{"compound": "cubic Np₄SO₃", "space_group": "Pm3̄m, No. 221", "system": "Br_S, substitution level 1/4", "method": "HSE06", "total spin magnetic moment of the cell [Bohr magnetons]": 67.38, "maximum spin magnetic moment on a single atom [Bohr magnetons]": 3.406}